Calculated properties

formula & case & theory & remark & result \\
\hline
interfacial Ta at coincident Mo(110)/Ru(0001) & interfacial solute density of one atom per 1.05 nm², 15:16 surface cells in coincidence at 24.7°, ruthenium layer strained by 3% and 0.9% & r2SCAN & not checked against measurements; an idealized interface, with no sites tried inside the Ru & energy change on moving the solute from a substitutional site in bulk Mo to the most stable segregation site -0.12 eV \\
amorphous form of InGaZnO$_{4}$ & O atom (bonded to 4 In; 3.12 Å from the defect) at interstitial H (charge -1; as H on metal; nearest metals Ga at 1.8 Å, In at 2.0 Å, Ga at 2.9 Å, In at 2.9 Å and In at 3.0 Å) & HSE06 on r2SCAN geometries & such values missed their lab check; a learned potential made the glass; usually not the lowest form at this charge & ¹⁷O C_Q -2.18 MHz \\